First-principles data

r²SCAN predicts that Hf24CrSi15 (space group Imm2, orthorhombic) has a net magnetic moment μ of 0.06 μ_B/atom.
r²SCAN predicts that Pd2Sb (space group Cmc21) has a net magnetic moment μ of 0.00 μ_B/atom.
HSEsol predicts that CsAuSnSe3 (space group C2/m, monoclinic) has a net magnetic moment μ of 0.00 μ_B/atom.
r²SCAN predicts that TlBi2O6 (space group P-31m, trigonal) has a net magnetic moment μ of 0.00 μ_B/atom.